Calculated properties

At the RPBE//rev-vdW-DF2 level, the reaction SiH2I2* → SiH2I* + I* on Si-terminated TaSi2(10-12) precovered with 7.9 CH3 per nm² (1.53 nm² cell) (remark: the surface itself rearranges; an adsorbed state may be short-lived; it may split as it lands; the layer has a lower arrangement that the search missed; a lower path, on which other bonds change too, may exist; the barrier may be too low, as DFT didn't follow the whole path; the reactant is unbound in this method, so this means little) shows an E_TS − E_IS, with the adsorbed reactant as initial state of 2.65 eV.
According to r2SCAN+rVV10//rev-vdW-DF2, the reaction Ta((CH3)3CN)(N(CH3)2)* → Ta(N(CH3)2)* + (CH3)3CN* on Al-terminated Al3Ta(110) precovered with 17.2 Al per nm² (A = 1.4 nm²) (remark: the same calculation in rev-vdW-DF2 missed its lab check on clean surfaces' barriers; the surface itself rearranges; the barrier may be too high, as the path starts above the reactants' lowest state; the saddle has no imaginary mode on a rigid slab; a lower path, on which other bonds change too, may exist) has an E_TS − E_IS, with the adsorbed reactant as initial state of 1.03 eV.
According to optB88-vdW//rev-vdW-DF2, the reaction Ni(CH2CHCH2)(Cp)* → Ni(CH2CCH2)(Cp)* + H* on Ni-terminated δ-Ni2Si(100) (axes b < a < c) precovered with 3.8 Cl per nm² (A = 1.05 nm²) (remark: the same calculation in rev-vdW-DF2 missed its lab check on clean surfaces' barriers; the layer rearranges into a higher form than its reference, and a lower one may exist) has an E_TS − E_IS, with the adsorbed reactant as initial state of 1.43 eV, an energy of the activated complex relative to the reactant in the gas phase of -0.87 eV and a ΔE_TS relative to the clean surface (gas-phase reference for both) of 0.58 eV.
According to RPBE//rev-vdW-DF2, the formation of Ru(CO)4* and CO* from Ru(CO)5* on the (0001) facet of Ru already carrying 3.8 CO* per nm² (A = 1.59 nm²) (remark: a ligand is bound by another atom than usual; it may split as it lands; the saddle is mainly another motion than the bond's breaking; the top lies below the separated reactants or products) has an E_TS − E_IS, with the adsorbed reactant as initial state of -0.30 eV.
According to rev-vdW-DF2, the surface reaction CH3OH(ads) → CH3(ads) + OH(ads) on CH2CHCH2-covered Mo(321) (2.7 CH2CHCH2 per nm²) (A = 1.11 nm²) (remark: this method missed its lab check on clean surfaces' barriers; a structure isn't fully relaxed) has an E_TS − E_IS, with the adsorbed reactant as initial state of 0.79 eV, an activation barrier for the back reaction starting from separately adsorbed products of 2.84 eV and a ΔE_TS relative to the clean surface (gas-phase reference for both) of 0.30 eV.
At the optB88-vdW//rev-vdW-DF2 level, the surface reaction Si2Cl6(ads) → 2 SiCl3(ads) on Si-terminated tetragonal MoSi2(112) with 12.1 F per nm² coadsorbed (A = 1.24 nm²) (remark: the same calculation in rev-vdW-DF2 missed its lab check on clean surfaces' barriers; the surface itself rearranges; may include a further rebuilding of the surface; only an estimate, as no saddle converged) shows an E_TS − E_IS, with the adsorbed reactant as initial state of 2.89 eV and an energy of the activated complex relative to the reactant in the gas phase of 2.07 eV.
According to optB88-vdW//rev-vdW-DF2, the reaction NiCp(NO)* → Ni(Cp)* + NO* on Al/Ni-terminated NiAl(110) precovered with 4.3 C2H5 per nm² (0.94 nm² cell) (remark: the same calculation in rev-vdW-DF2 missed its lab check on clean surfaces' barriers; the layer rearranges into a higher form than its reference, and a lower one may exist; the barrier may be too high, as the path starts above the reactants' lowest state) has an E_TS − E_IS, with the adsorbed reactant as initial state of 0.83 eV.
According to optB88-vdW//rev-vdW-DF2, the reaction Al(N(CH3)2)2Cl* → Al(N(CH3)2)Cl* + N(CH3)2* on Al/Ru-terminated RuAl(110) (remark: the same calculation in rev-vdW-DF2 missed its lab check) has an E_TS − E_IS, with the adsorbed reactant as initial state of 0.66 eV and an energy of the activated complex relative to the reactant in the gas phase of -2.32 eV.
At the rev-vdW-DF2 level, Ni(CH2CHCH2)2* ⟶ Ni(CH2CHCH2)* + CH2CHCH2* on Ni/Si-terminated NiSi(111) with an Cl areal density of 5.2 atoms per nm² (A = 1.16 nm²) (remark: this method missed its lab check on clean surfaces' barriers; the layer rearranges into a higher form than its reference, and a lower one may exist; the search may have missed a lower arrangement of the layer) shows an E_TS − E_IS, with the adsorbed reactant as initial state of 0.15 eV and an energy of the activated complex relative to the reactant in the gas phase of -1.53 eV.
According to rev-vdW-DF2, the reaction HfH(Cp)* → HfH* + (Cp)* on Hf/N-terminated HfN(100) (remark: this method missed its lab check) has an E_TS − E_IS, with the adsorbed reactant as initial state of 1.88 eV.
At the RPBE//rev-vdW-DF2 level, the fragmentation of surface-bound Ir(cyclo[C(CHCH3)CHCHCHCH])(cod) into Ir(cod) and cyclo[C(CHCH3)CHCHCHCH] adsorbates on iridium (211) (cod: 1,5-cyclooctadiene) (remark: an adsorbate's ring lies on the surface, and has nearly left its metal) shows an E_TS − E_IS, with the adsorbed reactant as initial state of 0.63 eV.
At the rev-vdW-DF2 level, the bond-breaking step that turns adsorbed CHCHCHCHCH into adsorbed CHCHCCHCH plus hydrogen adatom on Co/Si-terminated CoSi2(110) (remark: this method missed its lab check) shows an E_TS − E_IS, with the adsorbed reactant as initial state of 0.56 eV.
According to optB88-vdW//rev-vdW-DF2, the reaction Al(hfac)I* → Al(hfac)* + I* on Al/Cu-terminated θ-CuAl2(101) (hfac: hexafluoroacetylacetonate) (remark: the same calculation in rev-vdW-DF2 missed its lab check) has an E_TS − E_IS, with the adsorbed reactant as initial state of 0.37 eV.
At the RPBE//rev-vdW-DF2 level, the reaction Si2H6* → 2 SiH3* on Rh(211) precovered with 1.7 hfac per nm² (1.78 nm² cell, hfac: hexafluoroacetylacetonate) (remark: an adsorbed state may be short-lived; only a state on top of the layer, and a chemisorbed one may have been missed; it may split as it lands; the layer has a lower arrangement that the search missed; the layer rearranges into a higher form than its reference, and a lower one may exist; the search may have missed a lower arrangement of the layer; the path may rise further; only an estimate, as no saddle converged; the reactant is unbound in this method, so this means little) shows an E_TS − E_IS, with the adsorbed reactant as initial state of 0.88 eV.
At the optB88-vdW//rev-vdW-DF2 level, the reaction SiClOCH3* → CH3O* + SiCl* on Si-terminated HfSi(210) (axes b < c < a) (remark: the same calculation in rev-vdW-DF2 missed its lab check) shows an E_TS − E_IS, with the adsorbed reactant as initial state of 0.54 eV.
At the rev-vdW-DF2 level, *SiICH3 decomposition to *CH3 + *SiI over the Si-terminated (021) facet of ZrSi2 (lattice constants c < a < b) (remark: this method missed its lab check) shows an E_TS − E_IS, with the adsorbed reactant as initial state of 1.35 eV.
At the r2SCAN+rVV10//rev-vdW-DF2 level, cyclo[C(CH2)CHCCHCH](ads) → cyclo[C(CH2)CCCHCH](ads) + H(ads) on Al-terminated ZrAl3(110) (D0_23 structure) (remark: the same calculation in rev-vdW-DF2 missed its lab check) shows an E_TS − E_IS, with the adsorbed reactant as initial state of 0.88 eV.
At the RPBE//rev-vdW-DF2 level, the reaction NiCp(NO)* → Ni(Cp)* + NO* on Si-terminated NiSi2(111) precovered with 15.6 Ni per nm² (A = 1.15 nm²) shows an E_TS − E_IS, with the adsorbed reactant as initial state of 0.76 eV and an energy of the activated complex relative to the reactant in the gas phase of -0.10 eV.
According to r2SCAN+rVV10//rev-vdW-DF2, the reaction Al(N(CH3)2)F2* → Al(N(CH3)2)F* + F* on Al-terminated Ni2Al3(10-11) (remark: the same calculation in rev-vdW-DF2 missed its lab check) has an E_TS − E_IS, with the adsorbed reactant as initial state of 0.66 eV and an energy of the activated complex relative to the reactant in the gas phase of -2.48 eV.
At the rev-vdW-DF2 level, splitting of chemisorbed SiBr2 into adsorbed SiBr and a bromine adatom on Si-terminated Mo5Si3(110) (remark: this method missed its lab check) shows an E_TS − E_IS, with the adsorbed reactant as initial state of 0.57 eV and an energy of the activated complex relative to the reactant in the gas phase of -2.07 eV.
At the r2SCAN+rVV10//rev-vdW-DF2 level, MoP(PF3)4(ad) → Mo(PF3)4(ad) + P(ad) on β-Mo2N(001) (Mo/N-terminated) (remark: the same calculation in rev-vdW-DF2 missed its lab check; a pose with a barely broken bond is lower; only an estimate, as no saddle converged) shows an E_TS − E_IS, with the adsorbed reactant as initial state of 0.01 eV.
At the r2SCAN+rVV10//rev-vdW-DF2 level, the reaction SiF* → F* + Si* on Si-terminated tetragonal WSi2(112) precovered with 12.1 O per nm² (A = 1.24 nm²) (remark: the same calculation in rev-vdW-DF2 missed its lab check on clean surfaces' barriers; the surface itself rearranges; the layer rearranges into a higher form than its reference, and a lower one may exist; an adsorbed state may be short-lived; may include a further rebuilding of the surface) shows an E_TS − E_IS, with the adsorbed reactant as initial state of 0.62 eV.
According to RPBE//rev-vdW-DF2, the reaction CH3OH* → CH2OH* + H* on Si/Ti-terminated C54-TiSi2(131) (axes a < b < c) (remark: the barrier may be too low, as DFT didn't follow the whole path) has an E_TS − E_IS, with the adsorbed reactant as initial state of 1.23 eV and an energy of the activated complex relative to the reactant in the gas phase of 0.45 eV.
At the rev-vdW-DF2 level, the cleavage of CH2C(CH)O* into CH2C(C)O* and H* on Al/Cu-terminated η2-CuAl(001) (setting with b shortest and a longest) (remark: this method missed its lab check) shows an E_TS − E_IS, with the adsorbed reactant as initial state of 1.42 eV.
At the optB88-vdW//rev-vdW-DF2 level, ScBr3(ad) → ScBr2(ad) + Br(ad) on Al/Sc-terminated Al3Sc(111) precovered with 16.4 × 10¹⁴ Al atoms/cm² (A = 1.16 nm²) (remark: the same calculation in rev-vdW-DF2 missed its lab check on clean surfaces' barriers; the surface itself rearranges; the barrier may be too high, as the path starts above the reactants' lowest state) shows an E_TS − E_IS, with the adsorbed reactant as initial state of 1.14 eV.
At the optB88-vdW//rev-vdW-DF2 level, PtF* → Pt* + F* on Pt(111) (remark: the same calculation in rev-vdW-DF2 missed its lab check) shows an E_TS − E_IS, with the adsorbed reactant as initial state of 1.08 eV.
At the optB88-vdW//rev-vdW-DF2 level, the reaction Ta(CH3)2(NH2)Cl2* → Ta(CH3)2(NH)Cl2* + H* on N-terminated ε-TaN(10-11) (remark: the same calculation in rev-vdW-DF2 missed its lab check; a bond is so stretched that an adsorbate may be little more than its pieces; the barrier may be far too high, as the path may not begin at the reactant's lowest pose) shows an E_TS − E_IS, with the adsorbed reactant as initial state of 1.33 eV.
According to rev-vdW-DF2, the reaction Si3H8* → SiH3SiH2SiH2* + H* on Ru/Si-terminated CsCl-type RuSi(110) precovered with 6.2 CO per nm² (0.97 nm² cell) (remark: this method missed its lab check on clean surfaces' barriers; it may split as it lands) has an E_TS − E_IS, with the adsorbed reactant as initial state of 0.60 eV.
At the rev-vdW-DF2 level, the Cl-transfer step from adsorbed SiCl4 to the Ni(111) surface, SiCl4* → SiCl3* + Cl* (remark: this method missed its lab check) shows an E_TS − E_IS, with the adsorbed reactant as initial state of 0.35 eV and an energy of the activated complex relative to the reactant in the gas phase of -0.09 eV.
According to RPBE//rev-vdW-DF2, SiClI2* → SiI2* + Cl* on the Sc/Si-terminated ScSi(010) surface (lattice constants c < a < b) (remark: a reactant or product has no intact minimum; further bonds break past the saddle) has an E_TS − E_IS, with the adsorbed reactant as initial state of 0.49 eV.
At the rev-vdW-DF2 level, the reaction Co(Me-amd)2* → Co(CH3NC(CH3)NCH2)(Me-amd)* + H* on Co/Si-terminated CoSi(100) precovered with 6.4 Cl per nm² (1.56 nm² cell, Me-amd: N,N'-dimethylacetamidinate) (remark: this method missed its lab check on clean surfaces' barriers; the barrier may be far too high, as the path may not begin at the reactant's lowest pose; the surface itself rearranges; the layer rearranges into a higher form than its reference, and a lower one may exist; the barrier may be too low, as DFT didn't follow the whole path) shows an E_TS − E_IS, with the adsorbed reactant as initial state of 0.93 eV and an energy of the activated complex relative to the reactant in the gas phase of -1.91 eV.